Simulation summary

We ran HSE06 on aluminum-site strontium in tetragonal ordered In₀.₅Al₀.₅P [P4̄m2] and found that its nearest-neighbour Sr–P distance, charge state 0 is 2.83 Å, its Sr dopant offset from the lattice site at q = 0 is 0.43 Å, its nearest-neighbour Sr–P distance, charge state -1 is 2.81 Å and its Sr dopant offset from the lattice site at q = -1 is 0.04 Å.